formula; symmetry; functional; direction-averaged linear expansion coefficient αL(300 K) computed with the r2SCAN functional [ppm/°C]; average linear thermal expansion coefficient from 300 to 1000 K calculated with r2SCAN [ppm/°C]; r2SCAN-calculated mean Grüneisen constant at 300 K; αV BT (300 K, r²SCAN) [MPa/K]
tetragonal PrSbTe; P4/nmm; r²SCAN+rVV10, quasi-harmonic to first order; 12.1; 12.4; 1.69; 2.27